formula & case & functional & result \\
\hline
two-atom system of uncharged Zr and Au in free space & lowest electronic state found, spin-unrestricted & scalar-relativistic r2SCAN & expectation value of S² at a separation of 1.4 Å 3.76; expectation value of S² at a separation of 1.5 Å 3.76; expectation value of S² at a separation of 1.6 Å 3.76; expectation value of S² at a separation of 1.8 Å 3.76; expectation value of S² at a separation of 2 Å 3.76; expectation value of S² at a separation of 2.2 Å 3.76 \\
two-atom system of uncharged Be and Te in free space & lowest electronic state found, spin-unrestricted & scalar-relativistic r2SCAN & expectation value of S² at a separation of 0.125 Å 2.00; expectation value of S² at a separation of 0.15 Å 0.00; expectation value of S² at a separation of 0.2 Å 0.00; expectation value of S² at a separation of 0.25 Å 0.00; expectation value of S² at a separation of 0.3 Å 0.00; expectation value of S² at a separation of 0.35 Å 0.00 \\
two-atom system of uncharged As and Xe in free space & lowest electronic state found, spin-unrestricted & scalar-relativistic r2SCAN & expectation value of S² at a separation of 0.3 Å 3.76; expectation value of S² at a separation of 0.35 Å 0.75; expectation value of S² at a separation of 0.4 Å 3.75; expectation value of S² at a separation of 0.45 Å 3.75; expectation value of S² at a separation of 0.5 Å 1.75; expectation value of S² at a separation of 0.6 Å 8.75 \\
an isolated pair of neutral Ne and Lu atoms & lowest electronic state found, spin-unrestricted & scalar-relativistic r2SCAN & expectation value of S² at a separation of 1.2 Å 0.76; expectation value of S² at a separation of 1.3 Å 0.76; expectation value of S² at a separation of 1.4 Å 0.77; expectation value of S² at a separation of 1.5 Å 0.77; expectation value of S² at a separation of 1.6 Å 0.78; expectation value of S² at a separation of 1.8 Å 0.80 \\
two-atom system of uncharged He and Cs in free space & lowest electronic state found, spin-unrestricted & scalar-relativistic r2SCAN & expectation value of S² at a separation of 0.8 Å 0.76; expectation value of S² at a separation of 0.9 Å 0.75; expectation value of S² at a separation of 1 Å 0.75; expectation value of S² at a separation of 1.1 Å 0.75; expectation value of S² at a separation of 1.2 Å 0.75; expectation value of S² at a separation of 1.3 Å 0.75 \\
two-atom system of uncharged Ar and I in free space & lowest electronic state found, spin-unrestricted & scalar-relativistic r2SCAN & expectation value of S² at a separation of 3.25 Å 0.76; expectation value of S² at a separation of 3.5 Å 0.75 \\
two-atom system of uncharged Kr and Tc in free space & lowest electronic state found, spin-unrestricted & scalar-relativistic r2SCAN & expectation value of S² at a separation of 0.3 Å 0.75; expectation value of S² at a separation of 0.35 Å 0.75; expectation value of S² at a separation of 0.4 Å 0.75; expectation value of S² at a separation of 0.45 Å 0.76; expectation value of S² at a separation of 0.5 Å 0.76; expectation value of S² at a separation of 0.6 Å 0.76 \\
an isolated pair of neutral Ar and Kr atoms & lowest electronic state found, spin-unrestricted & scalar-relativistic r2SCAN & expectation value of S² at a separation of 0.2 Å 0.00; expectation value of S² at a separation of 0.25 Å 0.00; expectation value of S² at a separation of 0.3 Å 0.00; expectation value of S² at a separation of 0.35 Å 0.00; expectation value of S² at a separation of 0.4 Å 0.00; expectation value of S² at a separation of 0.45 Å 2.00 \\